{"formula": "gaseous Hf(OMe)2", "case": "name: dimethoxohafnium", "xc": "binary-encounter-Bethe (BEB) theory on G0W0 levels//ωB97X-D3(BJ)", "remark": "not checked against measurements", "electron-impact ionization rate coefficient (Maxwellian electrons, kT = 2 eV) [m³/s]": 2e-15, "electron-impact ionization rate coefficient (Maxwellian electrons, kT = 3 eV) [m³/s]": 8.8e-15, "electron-impact ionization rate coefficient (Maxwellian electrons, kT = 5 eV) [m³/s]": 3.6e-14, "electron-impact ionization rate coefficient (Maxwellian electrons, kT = 10 eV) [m³/s]": 1.3e-13}
{"formula": "gaseous Zr(NH2)3(NMe2)", "case": "name: triamido(dimethylamido)zirconium", "xc": "binary-encounter-Bethe (BEB) theory on G0W0 levels//ωB97X-D3(BJ)", "remark": "not checked against measurements", "electron-impact ionization rate coefficient (Maxwellian electrons, kT = 2 eV) [m³/s]": 1e-15, "electron-impact ionization rate coefficient (Maxwellian electrons, kT = 3 eV) [m³/s]": 6.7e-15, "electron-impact ionization rate coefficient (Maxwellian electrons, kT = 5 eV) [m³/s]": 3.7e-14, "electron-impact ionization rate coefficient (Maxwellian electrons, kT = 10 eV) [m³/s]": 1.7e-13}
{"formula": "gaseous Zn(dmae)2", "case": "name: bis(2-dimethylaminoethoxo)zinc", "xc": "binary-encounter-Bethe (BEB) theory on G0W0 levels//ωB97X-D3(BJ)", "remark": "not checked against measurements", "electron-impact ionization rate coefficient (Maxwellian electrons, kT = 2 eV) [m³/s]": 9.5e-16, "electron-impact ionization rate coefficient (Maxwellian electrons, kT = 3 eV) [m³/s]": 6.8e-15, "electron-impact ionization rate coefficient (Maxwellian electrons, kT = 5 eV) [m³/s]": 4.1e-14, "electron-impact ionization rate coefficient (Maxwellian electrons, kT = 10 eV) [m³/s]": 2.1e-13}
{"formula": "gaseous TeO", "case": "name: tellurium monoxide", "xc": "binary-encounter-Bethe (BEB) theory on G0W0 levels//ωB97X-D3(BJ)", "remark": "not checked against measurements", "electron-impact ionization rate coefficient (Maxwellian electrons, kT = 2 eV) [m³/s]": 2.6e-16, "electron-impact ionization rate coefficient (Maxwellian electrons, kT = 3 eV) [m³/s]": 1.9e-15, "electron-impact ionization rate coefficient (Maxwellian electrons, kT = 5 eV) [m³/s]": 1.1e-14, "electron-impact ionization rate coefficient (Maxwellian electrons, kT = 10 eV) [m³/s]": 5.1e-14}
{"formula": "gaseous SnF2", "case": "name: tin difluoride", "xc": "binary-encounter-Bethe (BEB) theory on G0W0 levels//ωB97X-D3(BJ)", "remark": "not checked against measurements", "electron-impact ionization rate coefficient (Maxwellian electrons, kT = 2 eV) [m³/s]": 6.6e-17, "electron-impact ionization rate coefficient (Maxwellian electrons, kT = 3 eV) [m³/s]": 7.1e-16, "electron-impact ionization rate coefficient (Maxwellian electrons, kT = 5 eV) [m³/s]": 5.7e-15, "electron-impact ionization rate coefficient (Maxwellian electrons, kT = 10 eV) [m³/s]": 3.4e-14}
{"formula": "gaseous SiCl2(OMe)", "case": "name: dichloro(methoxo)silicon", "xc": "binary-encounter-Bethe (BEB) theory on G0W0 levels//ωB97X-D3(BJ)", "remark": "not checked against measurements", "electron-impact ionization rate coefficient (Maxwellian electrons, kT = 2 eV) [m³/s]": 2.9e-16, "electron-impact ionization rate coefficient (Maxwellian electrons, kT = 3 eV) [m³/s]": 2.6e-15, "electron-impact ionization rate coefficient (Maxwellian electrons, kT = 5 eV) [m³/s]": 1.8e-14, "electron-impact ionization rate coefficient (Maxwellian electrons, kT = 10 eV) [m³/s]": 9.6e-14}
{"formula": "gaseous HfS", "case": "name: hafnium monosulfide", "xc": "binary-encounter-Bethe (BEB) theory on G0W0 levels//ωB97X-D3(BJ)", "remark": "not checked against measurements", "electron-impact ionization rate coefficient (Maxwellian electrons, kT = 2 eV) [m³/s]": 1.4e-15, "electron-impact ionization rate coefficient (Maxwellian electrons, kT = 3 eV) [m³/s]": 7.3e-15, "electron-impact ionization rate coefficient (Maxwellian electrons, kT = 5 eV) [m³/s]": 3.2e-14, "electron-impact ionization rate coefficient (Maxwellian electrons, kT = 10 eV) [m³/s]": 1.1e-13}
{"formula": "gaseous Al(iBu)2", "case": "name: diisobutylaluminium", "xc": "binary-encounter-Bethe (BEB) theory on G0W0 levels//ωB97X-D3(BJ)", "remark": "not checked against measurements", "electron-impact ionization rate coefficient (Maxwellian electrons, kT = 2 eV) [m³/s]": 1.2e-15, "electron-impact ionization rate coefficient (Maxwellian electrons, kT = 3 eV) [m³/s]": 7.5e-15, "electron-impact ionization rate coefficient (Maxwellian electrons, kT = 5 eV) [m³/s]": 4.3e-14, "electron-impact ionization rate coefficient (Maxwellian electrons, kT = 10 eV) [m³/s]": 2.1e-13}
{"formula": "gaseous NiCp(allyl)", "case": "name: (allyl)(cyclopentadienyl)nickel", "xc": "binary-encounter-Bethe (BEB) theory on G0W0 levels//ωB97X-D3(BJ)", "remark": "not checked against measurements", "electron-impact ionization rate coefficient (Maxwellian electrons, kT = 2 eV) [m³/s]": 1.2e-15, "electron-impact ionization rate coefficient (Maxwellian electrons, kT = 3 eV) [m³/s]": 7e-15, "electron-impact ionization rate coefficient (Maxwellian electrons, kT = 5 eV) [m³/s]": 3.7e-14, "electron-impact ionization rate coefficient (Maxwellian electrons, kT = 10 eV) [m³/s]": 1.7e-13}
{"formula": "gaseous AlBr3(NCMe)", "case": "name: (acetonitrile)tribromoaluminium", "xc": "binary-encounter-Bethe (BEB) theory on G0W0 levels//ωB97X-D3(BJ)", "remark": "not checked against measurements", "electron-impact ionization rate coefficient (Maxwellian electrons, kT = 2 eV) [m³/s]": 8.6e-16, "electron-impact ionization rate coefficient (Maxwellian electrons, kT = 3 eV) [m³/s]": 6.6e-15, "electron-impact ionization rate coefficient (Maxwellian electrons, kT = 5 eV) [m³/s]": 3.9e-14, "electron-impact ionization rate coefficient (Maxwellian electrons, kT = 10 eV) [m³/s]": 1.8e-13}
{"formula": "gaseous Nb(NH2)4", "case": "name: tetraamidoniobium", "xc": "binary-encounter-Bethe (BEB) theory on G0W0 levels//ωB97X-D3(BJ)", "remark": "not checked against measurements", "electron-impact ionization rate coefficient (Maxwellian electrons, kT = 2 eV) [m³/s]": 1.3e-15, "electron-impact ionization rate coefficient (Maxwellian electrons, kT = 3 eV) [m³/s]": 7e-15, "electron-impact ionization rate coefficient (Maxwellian electrons, kT = 5 eV) [m³/s]": 3.4e-14, "electron-impact ionization rate coefficient (Maxwellian electrons, kT = 10 eV) [m³/s]": 1.5e-13}
{"formula": "gaseous RhCp(vtms)(CO)", "case": "name: carbonyl(cyclopentadienyl)(vinyltrimethylsilane)rhodium", "xc": "binary-encounter-Bethe (BEB) theory on Hartree-Fock orbitals with an ωB97M-V threshold", "remark": "not checked against measurements", "electron-impact ionization rate coefficient (Maxwellian electrons, kT = 2 eV) [m³/s]": 1.1e-15, "electron-impact ionization rate coefficient (Maxwellian electrons, kT = 3 eV) [m³/s]": 7.6e-15, "electron-impact ionization rate coefficient (Maxwellian electrons, kT = 5 eV) [m³/s]": 4.5e-14, "electron-impact ionization rate coefficient (Maxwellian electrons, kT = 10 eV) [m³/s]": 2.3e-13}